Calculated properties

Q: What does r2SCAN+rVV10 with HSE06 band edges give for the PdS₂/MoSSe vdW heterojunction?
A: The electron barrier from the lower sheet into the upper is -0.338 eV.

Task: estimate the r2SCAN+rVV10 with HSE06 band edges result for the MoTe₂/MoSi₂N₄ vdW heterojunction.
Answer: electron barrier from the lower sheet into the upper -0.0724 eV

Q: What does r2SCAN+rVV10 with HSE06 band edges give for the CdPSe₃/Bi₂Te₃ vdW heterojunction?
A: The electron barrier from the lower sheet into the upper is 1.13 eV.

Q: What does r2SCAN+rVV10 with HSE06 band edges give for the GeS/CdI₂ vdW heterojunction?
A: The electron barrier from the lower sheet into the upper is 0.464 eV.

Q: What does r2SCAN+rVV10 with HSE06 band edges give for the SnSe₂/In2Se3-tet vdW heterojunction (remark: unreliable, as it has next to no gap)?
A: The electron barrier from the lower sheet into the upper is -1.01 eV.

Task: estimate the r2SCAN+rVV10 with HSE06 band edges result for the Sb₂Te₂Se/Bi₂Te₃ vdW heterojunction.
Answer: electron barrier from the lower sheet into the upper 0.603 eV

Task: estimate the r2SCAN+rVV10 with HSE06 band edges result for the LaOCl/MoSTe vdW heterojunction.
Answer: electron barrier from the lower sheet into the upper 1.08 eV

Q: What does r2SCAN+rVV10 with HSE06 band edges give for the Mo₀.₇₅W₀.₂₅S₂/PtTe₂ vdW heterojunction?
A: The electron barrier from the lower sheet into the upper is -0.0837 eV.

Q: What does r2SCAN+rVV10 with HSE06 band edges give for the HfS₂/PdS₂ vdW heterojunction?
A: The electron barrier from the lower sheet into the upper is -0.843 eV.

Q: What does r2SCAN+rVV10 with HSE06 band edges give for the HfSeS/Mo₀.₂₅W₀.₇₅Te₂ vdW heterojunction (remark: unreliable, as it has next to no gap)?
A: The electron barrier from the lower sheet into the upper is -1.04 eV.

Q: What does r2SCAN+rVV10 with HSE06 band edges give for the MgI₂/CdI₂ vdW heterojunction?
A: The electron barrier from the lower sheet into the upper is 1.04 eV.

Q: What does r2SCAN+rVV10 with HSE06 band edges give for MgI2 on PdSe2?
A: The electron barrier from the lower sheet into the upper is 1.16 eV.

Task: estimate the r2SCAN+rVV10 with HSE06 band edges result for the SnO/In2Se3-oct vdW heterojunction.
Answer: electron barrier from the lower sheet into the upper 3.01 eV

Task: estimate the r2SCAN+rVV10 with HSE06 band edges result for the phosphorene/ZrNCl vdW heterojunction.
Answer: electron barrier from the lower sheet into the upper 0.685 eV

Task: estimate the r2SCAN+rVV10 with HSE06 band edges result for SnS on ZrNI.
Answer: electron barrier from the lower sheet into the upper 1.30 eV

Q: What does r2SCAN+rVV10 with HSE06 band edges give for the SrFI/HfSSe vdW heterojunction?
A: The electron barrier from the lower sheet into the upper is 3.00 eV.

Task: estimate the r2SCAN+rVV10 with HSE06 band edges result for the HfSe₃/ZrSSe vdW heterojunction.
Answer: electron barrier from the lower sheet into the upper 0.274 eV

Q: What does r2SCAN+rVV10 with HSE06 band edges give for the BiOCl/HfS₃ vdW heterojunction?
A: The electron barrier from the lower sheet into the upper is -0.0559 eV.

Task: estimate the r2SCAN+rVV10 with HSE06 band edges result for the PbO/GaGeTe vdW heterojunction.
Answer: electron barrier from the lower sheet into the upper 1.89 eV

Task: estimate the r2SCAN+rVV10 with HSE06 band edges result for the CdBr₂/WS₂ vdW heterojunction.
Answer: electron barrier from the lower sheet into the upper 0.285 eV

Task: estimate the r2SCAN+rVV10 with HSE06 band edges result for the MgI₂/SnS vdW heterojunction.
Answer: electron barrier from the lower sheet into the upper 0.416 eV

Task: estimate the r2SCAN+rVV10 with HSE06 band edges result for PtSSe on InSe.
Answer: electron barrier from the lower sheet into the upper 0.0726 eV

Q: What does r2SCAN+rVV10 with HSE06 band edges give for HfS2 on TeO2?
A: The electron barrier from the lower sheet into the upper is -1.94 eV.

Task: estimate the r2SCAN+rVV10 with HSE06 band edges result for the WSeS/WTeS vdW heterojunction.
Answer: electron barrier from the lower sheet into the upper 0.377 eV

Task: estimate the r2SCAN+rVV10 with HSE06 band edges result for the CdCl₂/BiClTe vdW heterojunction.
Answer: electron barrier from the lower sheet into the upper 0.873 eV

Q: What does r2SCAN+rVV10 with HSE06 band edges give for the CdCl₂/phosphorene vdW heterojunction?
A: The electron barrier from the lower sheet into the upper is 0.296 eV.

Task: estimate the r2SCAN+rVV10 with HSE06 band edges result for In2Se3-tet on MoS2.
Answer: electron barrier from the lower sheet into the upper 0.171 eV

Task: estimate the r2SCAN+rVV10 with HSE06 band edges result for the WTeS/MoTe₂ vdW heterojunction.
Answer: electron barrier from the lower sheet into the upper -0.586 eV

Task: estimate the r2SCAN+rVV10 with HSE06 band edges result for the phosphorene/GeSe vdW heterojunction.
Answer: electron barrier from the lower sheet into the upper -0.617 eV

Task: estimate the r2SCAN+rVV10 with HSE06 band edges result for the MgAl₂Se₄/Mo₀.₇₅W₀.₂₅Te₂ vdW heterojunction.
Answer: electron barrier from the lower sheet into the upper 0.380 eV

Task: estimate the r2SCAN+rVV10 with HSE06 band edges result for HfSeS on PtSTe.
Answer: electron barrier from the lower sheet into the upper -0.858 eV

Task: estimate the r2SCAN+rVV10 with HSE06 band edges result for the SnSe₂/BiITe vdW heterojunction.
Answer: electron barrier from the lower sheet into the upper -0.359 eV